Computed values

| Formula | Space group | Case | Method | Remark | Heat of formation [eV/atom] | measured |
|---|---|---|---|---|---|---|
| Mo₂Fe | Fmmm, #69 | - | vdW-DF2 | doubtful: it includes the strain energy of another functional's geometry | 0.1 | - |
| Ca₆AsNSb₂ | Fm3̄m, #225 | - | GGA-PBE | - | -1.0 | - |
| dolomite CaMgC₂O₆ | R3̄, #148 | - | MACE-MPA-0 (machine-learned potential) | - | -2.3 | formation enthalpy -2328 kJ/mol, or -2.413 eV/atom (dolomite, 298 K) |
| beta-NaFeO2-type MgSiN₂ | - | - | GGA-PBE | doubtful: it includes the strain energy of another functional's geometry | -1.2 | - |
| GeSc₂S₄ | I4̄m2, #119 | - | PET-OMAD-S (machine-learned potential) | - | -1.4 | - |
| TiCrSb2 | P-3m1 | - | PET-OMat-S (machine-learned potential) | - | -0.2 | - |
| Mg₂Ir₅NiB₂ | P4/mbm, #127 | - | GGA-PBEsol | - | -0.4 | - |
| CoCuAl | F-43m | - | GGA-PBE | - | 0.2 | - |
| GeSSe | P3m1 | sheet, 1 layer | PBE+D3(BJ) | - | -0.2 | - |
| Ga₄Al₂Sb₂PN₃ | Pm, #6 | - | GGA-PBEsol | - | -0.2 | - |
| Sc₂ZnO₄ | Fd3̄m, #227 | - | MACE-MPA-0 (machine-learned potential) | - | -3.1 | - |
| Si₆Ge₂CSn₃ | Cm, #8 | - | SevenNet-0 (machine-learned potential) | doubtful: it relaxed to a cell whose proportions differ from the given one's by over 8% | 0.3 | - |
| HfSnGe₂O₈ | I4̄, #82 | - | GGA-PBE | doubtful: it includes the strain energy of another functional's geometry | -2.0 | - |
| KPt₂Se₃ | R3̄m, #166 | - | PET-MAD-S 1.6 (machine-learned potential) | - | -0.8 | - |
| SiSn | Imm2, #44 | - | GGA-PBE | - | 0.2 | - |
| CsCl-type MgAu | - | - | GGA-PBE | - | -0.6 | - |